Calculations on the (010) facet of CoGdMg2 in Cmcm, orthorhombic with r2SCAN meta-GGA yield a work function of 3.05 eV. Calculations on the (130) surface of CuPtAsS2 in Cmc21 with r2SCAN meta-GGA yield a work function of 5.32 eV.